First-principles data

Crystal & Case & Functional & Remark & Result \\
\hline
O-vacancy defect near the interface of an amorphous ZrO$_{2}$ film on amorphous Al$_{2}$O$_{3}$ & depth in a-Al$_{2}$O$_{3}$ = 5.2 Å, relative to interface 1 & TASK & one site in one model; a metastable level in HSE06; the same calculation in HSE06 missed its lab check & transition level above valence band of amorphous ZrO2 (+1/0) 2.30 eV \\
an O vacancy near the interface of amorphous ZrO2 on amorphous SiO2 & 0.3 Å into the amorphous SiO2 from interface 2, at a site bonded to 1 Si + 2 Zr & r²SCAN & one site in one model; one charge is only metastable; includes a wider rearrangement of the stack; the same calculation in HSE06 missed its lab check & transition level above valence band of amorphous ZrO2 (+2/+1) 4.52 eV \\